## Si0.5Ge0.5(100)-(2×1), with one H on each dimer atom, reaction Si-H* + SiH3Cl → Si-SiH3* + HCl, 1.22 nm² cell, gas at 10 Pa
transition-state theory on ωB97M-V//r2SCAN+rVV10 results
remark: r2SCAN+rVV10 missed its lab check on sticking probabilities; one random arrangement of the alloy; with estimated vibrations
lg(r_net / s⁻¹) per site, competing pathways excluded, T = 150 °C: -18.2
lg(r_net / s⁻¹) per site, competing pathways excluded, T = 250 °C: -14.4
lg(r_net / s⁻¹) per site, competing pathways excluded, T = 350 °C: -11.8
lg(r_net / s⁻¹) per site, competing pathways excluded, T = 450 °C: -9.9

## pristine Cu(111), reaction Ru(EtCp)2 → C14H17Ru* + H* (by C-H scission; Ru(EtCp)2 = bis(ethylcyclopentadienyl)ruthenium) at a full inhibitor layer of thiophene (bound by thiophene → C4H3S* + ½ H2; 4.7 per nm²), 1.48 nm² cell, gas at 10 Pa
transition-state theory on rev-vdW-DF2//r2SCAN+rVV10 results
remark: not checked against measurements; a higher saddle may lie on the way; an unconfirmed saddle; assumes that the H is carried off; the inhibitors move aside, over an unknown barrier; with estimated vibrations
lg(r_net / s⁻¹) per site, competing pathways excluded, T = 150 °C: -25.9
lg(r_net / s⁻¹) per site, competing pathways excluded, T = 250 °C: -21.0
lg(r_net / s⁻¹) per site, competing pathways excluded, T = 350 °C: -17.7

## amorphous SiO2 surface bearing 4.1 OH groups per nm², reaction O-H* + Ru(tmm)(CO)3 → O-Ru(CO)3(tmm·H)* (Ru(tmm)(CO)3 = tricarbonyl(trimethylenemethane)ruthenium) at a full inhibitor layer of (dimethylamino)dimethyl(octyl)silane (bound by SiMe2(nOct)(NMe2) + H* → SiC10H23* + C2H7N; 2.8 per nm²), less one molecule per cell,, 1.45 nm² cell, gas at 10 Pa
transition-state theory on optB88-vdW//r2SCAN+rVV10 results
remark: not checked against measurements; one patch of a glass that a learned potential made; the product can fall back, so it assumes a further step that takes 1 s; the reference layer relaxed to a lower form; the slab has a lower form; with estimated vibrations
lg(r_net / s⁻¹) per site, competing pathways excluded, T = 150 °C: -10.4
lg(r_net / s⁻¹) per site, competing pathways excluded, T = 250 °C: -9.2
lg(r_net / s⁻¹) per site, competing pathways excluded, T = 350 °C: -9.8

## bare Pt(111), reaction [C5H4N]* + Hf(NMe2)4 → NMe2* + [C5H4N]Hf(NMe2)3* (Hf(NMe2)4 = tetrakis(dimethylamido)hafnium) at a full inhibitor layer of pyridine (bound by pyridine → C5H4N* + ½ H2; 4.2 per nm²), 1.67 nm² cell, gas at 10 Pa
transition-state theory on optB88-vdW//r2SCAN+rVV10 results
remark: not checked against measurements; from a constrained structure, not a true saddle; the final products' energy is unknown; with estimated vibrations
lg(r_net / s⁻¹) per site, competing pathways excluded, T = 150 °C: -41.3
lg(r_net / s⁻¹) per site, competing pathways excluded, T = 250 °C: -34.8
lg(r_net / s⁻¹) per site, competing pathways excluded, T = 350 °C: -30.4